DFT results

Task: estimate the r²SCAN molecular dynamics result for the recoil ejection of CuCl from the surface of pristine Cu(111) after an uptake of 1.5 Cl atoms nm⁻² (kick along the outward normal to the group CuCl as a whole with ligands that it shared with its neighbours, which has 9 Cu-Cu and 2 Cl-Cu bonds to the surface and whose Cu lies 1.84 Å below the highest atom, 0.66 nm² cell at 0 K, one trajectory after a recoil of 4.85 eV).
Answer: peak restoring force F$_{max}$ on CuCl 1.67 eV/Å, increase in CuCl height at maximum force F$_{max}$ 1.01 Å, off-normal angle of the CuCl trajectory as it gets clear of the surface 8 degrees, lateral center-of-mass kinetic energy of CuCl upon detachment from the surface 0.00 eV, rovibrational kinetic energy of CuCl as it clears the surface 0.23 eV and kinetic energy in the slab upon escape of the CuCl species 0.11 eV